Simulation summary

- ordered AlP0.5As0.5 in P-6m2, #187, (11-20) surface, film thickness 5.5 Å: r2SCAN meta-GGA surface energy 0.4 J/m2
- Bi5 Sn2 Sr4 in P2/m, #10: r²SCAN+SOC calculated band gap 0.0 eV
- Mn1 Pt1 S4 in P2/m, #10: r²SCAN+rVV10 bulk modulus 41 GPa
- Al1 C1 Ti3 in R-3m, #166, Cl substituting for C (ClC), 1/7 substitution: PET-OMAD-S (machine-learned potential) substitution energy 1.7 eV
- Rh4 Sc5 Sn1 in P4/mmm, #123: r²SCAN+rVV10 density of states within about 0.4 eV of the Fermi level 0.396 states/eV per atom
- Al4 Ni5 Zr1 in P4/mmm, #123, (110) surface, film thickness 4.1 Å: PET-OMat-S (machine-learned potential) surface energy 1.5 J/m2
- Br1 Li1 O2 Po1 in P2_1/m, #11, (010) surface, film thickness 6.1 Å: HSEsol ionization energy 6.8 eV
- Co1 Ni3 Pd4 in P3m1, #156, (11-20) surface, film thickness 5.3 Å: DFT (PBEsol) work function 4.9 eV
- AgCuHgGeTe4 in I-4, Na substituting for Hg, 1 in 5: vdW-DF-C09 (remark: doubtful: it includes the strain energy of another functional's geometry) substitution energy -0.7 eV
- S7 Se1 Sn2 Ta2 in P3m1, #156, P substituting for S (PS) (site 1 of 7), 1/28 substitution: r²SCAN+D3(BJ) substitution energy 2.1 eV
- Ca1 O3 Pb1 in Pnma, #62, (001) surface, film thickness 8.5 Å: MS0 (remark: doubtful: it includes the strain energy of another functional's geometry) surface energy 0.9 J/m2
- KMgTlSiTe4 in I222: r²SCAN+D3(BJ)-ATM calculated widest gap near the Fermi level 1.915 eV, calculated gap between filled and empty levels 1.915 eV
- VCr7 in I4/mmm, (100) surface, 4.0 Å film: r2SCAN meta-GGA density of states within about 0.2 eV of the Fermi level 1.201 states/eV per atom
- ordered PdSe1.75S0.25 in P3m1, #156: rMS-RPBEl (remark: doubtful: it includes the strain energy of another functional's geometry) formation energy -0.2 eV/atom
- Co1 Fe1 Ni3 in R3m, #160, (11-20) surface, film thickness 4.9 Å: r2SCAN meta-GGA density of states within about 0.2 eV of the Fermi level 0.944 states/eV per atom, spin polarisation near the Fermi level -65.82 %, largest spin moment on one atom 3.274 μB
- Hf3 O8 Sn1 in P-43m, #215: DFT (PBEsol) shear modulus (Hill average) 61.05 GPa, Young's modulus (Hill average) 168.7 GPa, elastic constant C44 35.94 GPa, Poisson's ratio (Hill average) 0.382, longitudinal speed of sound in a polycrystal 5.689 km/s, elastic Debye temperature 376.4 K
- Y3Si in Pnma, (010) surface, 9.0 Å film: r2SCAN meta-GGA work function 3.0 eV
- LiSr3TaO6 in R-3c, neutral Ta-on-Li antisite, 44-atom cell, from the pure elements: DFT (PBEsol) formation energy 3.7 eV
- Ca2 Pd1 Si3 Zn4 in P-4m2, #115, Au substituting for Zn (AuZn) (site 3 of 3), 1/12 substitution: WC (remark: doubtful: it includes the strain energy of another functional's geometry) substitution energy -0.1 eV
- Mg6PtGa2 in P-62m, (10-10) surface, 13.4 Å film: DFT (PBEsol) surface energy 0.9 J/m2
- Mo1 Te8 V2 W1 in P3m1, #156: TM (remark: doubtful: the moment doesn't fit the electron count, so bands are partly filled on this k-mesh) calculated gap between filled and empty levels 0.000 eV
- Pb8 Sc1 Zr7 in Cm, #8: DFT (PBEsol) calculated band gap 0.0 eV
- TiCoP in Pnma, (010) surface, 5.3 Å film: DFT-LDA (remark: doubtful: it includes the strain energy of another functional's geometry) surface energy 3.1 J/m2
- Bi2 In9 Sn1 in P4/mmm, #123, neutral Sn on the In site (SnIn) (site 3 of 4), 24-atom host supercell, chemical potentials taken from the elemental phases: HSE06 hybrid DFT (remark: doubtful: it includes the strain energy of another functional's geometry) formation energy 0.2 eV